Ta2WCN2 (space group Amm2, #38), -1.5% uniaxial strain along [010]
functional: GGA-PBE
volume per atom: 11 Å³ per atom

Y3CF5 (space group P-62m, #189), at 6 GPa
functional: r²SCAN
volumetric strain: -7.276 %

InGa4PAs4 (space group Cm, #8)
functional: rSCAN
remark: doubtful: it includes the strain energy of another functional's geometry
E_form: -0.4 eV/atom

Ba4Te3Se (space group Pm-3m, #221)
functional: HSE
calculated direct band gap: 2.107 eV

MnVPAs (space group P3m1)
functional: GGA-PBEsol
lattice parameter a: 3.190 angstrom
cell length c: 6.091 angstrom
D_calc: 6.550 g cm⁻³
mean distance to the closest neighbouring atom: 2.344 angstrom

YInGa2O6 (space group P-3m1, #164), +1.5% biaxial strain in the (0001) plane
functional: GGA-PBEsol
out-of-plane strain normal to (0001): -1.655 %

TaNbNi6 (space group Pmm2, #25), +1.5% biaxial strain in the (100) plane
functional: SevenNet-l3i5 (machine-learned potential)
E(ε) − E(0): 5.162 meV/atom
average in-plane normal stress (+ tensile, − compressive): 4.339 GPa

LiScS2 (space group P3m1, #156)
functional: GGA-PBE
calculated direct band gap: 1.558 eV

Fe2P-type MnFeP
functional: PET-OMat-S (machine-learned potential)
E_form: -0.6 eV/atom

InNbO4 (space group Cmmm, #65)
functional: GGA-PBE
conduction-band effective mass: 0.63 mₑ

WRh3 (space group P63/mmc, #194)
functional: TPSS
electronic density of states near the Fermi level (within about 0.2 eV): 0.770 states/eV per atom

W2TiSi3 (space group Cm)
functional: r²SCAN
electronic density of states near the Fermi level (within about 0.2 eV): 0.337 states/eV per atom

InGa2AlO6 (space group R3, #146)
functional: MACE-MPA-0 (machine-learned potential)
softest optical mode frequency at q = 0 (negative if unstable): 142.9 cm⁻¹

AlCu (space group Pmmn)
functional: GGA-PBE
electronic density of states near the Fermi level (within about 0.2 eV): 0.252 states/eV per atom

Mg2ZnO3 (space group P-3m1, #164), +1.6% uniaxial strain along [0001]
functional: r²SCAN
harmonic mean of the directional hole effective masses: 1.100 mₑ
E(ε) − E(0): 2.365 meV/atom
stress along the uniaxial loading direction (positive for tension): 5.061 GPa

RhCoPt2 (space group C2/m, #12), +2% uniaxial strain along [001], other dimensions held
functional: GGA-PBEsol
mean distance to the closest neighbouring atom: 2.665 angstrom
distance from platinum to the closest atom in its first coordination shell: 2.657 angstrom
maximum first-shell Pt–neighbour separation r_max: 2.757 angstrom